bare (10-10) face of AlN, surface Al atom (bonded to 3 N, and to F of the adsorbate; level with the adsorbate-free surface's top heavy atom; Al-N 1.81 to 1.90 Å, Al-adsorbate F 1.82 Å; one of 2 alike) beside intact adsorbed WF6, coverage 1.08 per nm² | HSE06 ΔSCF on r2SCAN+rVV10 geometries (remark: its lab check passed, but had no case like this; partly dissociated, with a bond stretched by over 18%; at best metastable, as a reacted form is lower) | Al 2p3/2 core-level shift with respect to the substrate line: 0.92 eV
bare NiAl(110), surface Al atom (bonded to 6 Ni and 4 Al, and to Cl of the adsorbate; level with the adsorbate-free surface's top heavy atom) beside reacted Si2Cl6 (split into Cl5Si2 (on Ni) and Cl (on Al and Ni)), coverage 1.08 per nm² | RPBE ΔSCF on r2SCAN+rVV10 geometries (remark: its lab check passed, but had no case like this; other products may be lower) | Al 2p3/2 core-level shift with respect to the substrate line: 0.50 eV
bare amorphous Al2O3, surface Al atom (bonded to 4 O, and to F of the adsorbate; 2.4 Å below the adsorbate-free surface's top heavy atom) beside intact adsorbed HF, coverage 0.90 per nm² | HSE06 ΔSCF on r2SCAN+rVV10 geometries (remark: its lab check passed, but had no case like this; one small patch, and a learned potential made the glass; at best metastable, as a reacted form is lower) | Al 2p3/2 core-level shift with respect to the substrate line: 0.60 eV
Mo(110) surface with a 1/2 ML (2×1) oxygen overlayer in threefold sites, Al atom (in AlCl2; bonded to 2 Cl, and to 2 O of the surface) of reacted AlCl3 (split into AlCl2 (on O) and Cl (on Mo)), coverage 0.89 per nm² | PBEsol ΔSCF on r2SCAN+rVV10 geometries (remark: not checked against measurements; other products may be lower) | ΔBE(Al 2p3/2) vs. Al bonded to 3 Cl in gas-phase AlCl3, after adding the work function Φ of the adsorbate-free surface: -2.77 eV
hydroxylated α-cristobalite SiO2(101) (single silanols, 4.9 OH/nm²), Al atom (in AlCl3; bonded to 3 Cl, and to O of the surface; one of 2 alike) of reacted Al2Cl6 (split into 2 × AlCl3 (on O)), coverage 0.61 per nm² | PBEsol ΔSCF on r2SCAN+rVV10 geometries (remark: not checked against measurements; other products may be lower) | Al 2p3/2 binding energy shift relative to Al bonded to 4 Cl in gas-phase Al2Cl6: -1.83 eV
β-Si3N4(0001) (6.0 NH2/nm², 6.0 NH/nm²), Al atom (bonded to 3 C, and to N of the surface) of intact adsorbed AlMe3, coverage 0.67 per nm² | HSE06 ΔSCF on r2SCAN+rVV10 geometries (remark: not checked against measurements) | EB(Al 2p3/2) − EB(Al 2p3/2, Al bonded to 3 C in gaseous AlMe3): -3.37 eV
bare (110) face of RuAl, surface Al atom (bonded to 6 Ru and 3 Al, and to F of the adsorbate; level with the adsorbate-free surface's top heavy atom) beside reacted CF2 (split into CF (on Ru) and F (on Al)), coverage 1.00 per nm² | PBEsol ΔSCF on r2SCAN+rVV10 geometries (remark: its lab check passed, but had no case like this; other products may be lower) | Al 2p3/2 core-level shift with respect to the substrate line: 1.04 eV
Ru(0001), with a quarter layer of O in hcp hollows (2×2), Al atom (bonded to 2 H and N, and to O of the surface) of intact adsorbed AlH3(NMe3), coverage 0.99 per nm² | r2SCAN ΔSCF on r2SCAN+rVV10 geometries (remark: not checked against measurements; at best metastable, as a reacted form is lower) | core-level Al 2p3/2 binding-energy shift (relative to Al bonded to 3 H and N in gaseous AlH3(NMe3), after adding the adsorbate-free surface's work function): -0.34 eV | initial-state part of the Al 2p3/2 shift (relative to Al bonded to 3 H and N in gaseous AlH3(NMe3), after adding the adsorbate-free surface's work function): 1.97 eV | final-state (screening) part of the Al 2p3/2 shift (relative to Al bonded to 3 H and N in gaseous AlH3(NMe3), after adding the adsorbate-free surface's work function): -2.31 eV
4H-SiC(0001) surface functionalized with one OH at each top-layer Si site, Al atom (bonded to 3 C, and to O of the surface) of intact adsorbed AlEt3, coverage 1.02 per nm² | PBEsol ΔSCF on r2SCAN+rVV10 geometries (remark: not checked against measurements; an idealized termination) | Al 2p3/2 core-level shift relative to Al bonded to 3 C in gas-phase AlEt3: -1.98 eV
InGaZnO4 (amorphous, bare surface), Al atom (in C2H6Al; bonded to 2 C, and to 2 O of the surface) of reacted AlMe3 (split into C2H6Al (on O and Zn) and CH3 (on In)), coverage 0.86 per nm² | r2SCAN ΔSCF on r2SCAN+rVV10 geometries (remark: not checked against measurements; one small patch, and a learned potential made the glass; other products may be lower) | EB(Al 2p3/2) − EB(Al 2p3/2, Al bonded to 3 C in gaseous AlMe3): 0.02 eV | initial-state part of the Al 2p3/2 shift (relative to Al bonded to 3 C in gaseous AlMe3): 1.39 eV | final-state (screening) part of the Al 2p3/2 shift (relative to Al bonded to 3 C in gaseous AlMe3): -1.37 eV
gaseous aluminium trifluoride (AlF3), Al atom (bonded to 3 F), isolated molecule | PBEsol ΔSCF on r2SCAN+rVV10 geometries (remark: its lab check passed, but lacked some of these elements) | Al 2p3/2 binding energy shift relative to Al bonded to 3 Cl in gas-phase AlCl3: 0.97 eV